Within transition-state theory on RPBE//r²SCAN+rVV10, the reaction BCl3(g) + H* → BCl2* + HCl(g) (exchange with a surface group; the two bonds swap partners) at a surface Si atom on H-passivated Si(110) (A = 1.25 nm² per surface cell) (remark: not checked against measurements) is found to have a lg(r/s⁻¹) per free surface site, gas → TS, 1 Torr, 400 °C of -15.6, a lg(r/s⁻¹) per free surface site, gas → TS, 1 Torr, 600 °C of -11.5, a lg(r/s⁻¹) per free surface site, gas → TS, 1 Torr, 800 °C of -8.8 and a lg(r/s⁻¹) per free surface site, gas → TS, 1 Torr, 1000 °C of -7.0.
Within transition-state theory on HSE06-D3(BJ)//r²SCAN+rVV10, the etch step (*Ge)3GeH + HF(g) → (*Ge)2GeHF + *GeH (HF breaking the Ge-Ge back bond) on Ge(111) surface with each topmost Ge atom bonded to one H atom (simulation cell of 1.25 nm²) (remark: r2SCAN+rVV10 missed its lab check on barriers) is found to have a common logarithm of the rate in s⁻¹ per empty site for crossing the barrier from the gas at 1 Torr and 25 °C of -28.9, a common logarithm of the rate in s⁻¹ per empty site for crossing the barrier from the gas at 1 Torr and 250 °C of -15.1, a common logarithm of the rate in s⁻¹ per empty site for crossing the barrier from the gas at 1 Torr and 600 °C of -7.7 and a log10(k/s⁻¹) for barrier crossing from the adsorbed state at 25 °C of -22.3.
Within transition-state theory on RPBE//r²SCAN+rVV10, the reaction O-SiHCl2* + H → O-SiHCl* + HCl (ligand's removal by a hydrogen atom; following O-H* + SiHCl3 → O-SiHCl2* + HCl; the grafted Si is bonded to one O of the surface) on α-cristobalite SiO$_2$(101) with a single-silanol surface concentration of 4.9 × 10¹⁴ cm⁻² (in-plane supercell area of 1.63 nm²) (remark: not checked against measurements) is found to have a log_10 r for barrier crossing from the gas phase (r in s⁻¹ per unoccupied site, p = 1 Torr, T = 100 °C) of -2.6, a log_10 r for barrier crossing from the gas phase (r in s⁻¹ per unoccupied site, p = 1 Torr, T = 200 °C) of -0.8, a log_10 r for barrier crossing from the gas phase (r in s⁻¹ per unoccupied site, p = 1 Torr, T = 300 °C) of 0.3 and a log_10 r for barrier crossing from the gas phase (r in s⁻¹ per unoccupied site, p = 1 Torr, T = 400 °C) of 1.1.
The reaction GeH4(g) + Cl* → H* + GeH3Cl(g) (exchange with a surface group; the two bonds swap partners) at a surface Si atom on Cl-covered Si(001)-2×1, with one Ge atom just under the site (2.36 nm² cell) was studied in transition-state theory on rev-vdW-DF2//r²SCAN+rVV10 (remark: not checked against measurements), where its lg(r/s⁻¹) per free surface site, gas → TS, 1 Torr, 400 °C equals -8.1, its lg(r/s⁻¹) per free surface site, gas → TS, 1 Torr, 600 °C equals -5.5, its lg(r/s⁻¹) per free surface site, gas → TS, 1 Torr, 800 °C equals -3.8 and its lg(r/s⁻¹) per free surface site, gas → TS, 1 Torr, 1000 °C equals -2.6.
The etch step (*N)2SiF2 + HCl(g) → (*N)SiClF2 + *NH (HCl breaking the Si-N back bond; once the site has reacted with 1 HF) on a-Si$_3$N$_4$ (4.3 F nm⁻², 4.3 NH nm⁻²) (fourfold-coordinated Si, initially 1.58/1.58 Å from its F neighbors and 1.72/1.74 Å from its N neighbors, 1.72 Å bond dissociates, 1.16 nm² simulation cell) was studied in transition-state theory on RPBE//r²SCAN+rVV10 (remark: r2SCAN+rVV10 missed its lab check on barriers; its edge-sharing tetrahedra may be unusually reactive; one patch of a glass that a learned potential made; one site of one small amorphous model; the surface is metastable, as it has a lower form), where its common logarithm of the rate in s⁻¹ per empty site for crossing the barrier from the gas at 1 Torr and 25 °C equals -18.4, its common logarithm of the rate in s⁻¹ per empty site for crossing the barrier from the gas at 1 Torr and 250 °C equals -9.6 and its common logarithm of the rate in s⁻¹ per empty site for crossing the barrier from the gas at 1 Torr and 600 °C equals -4.8.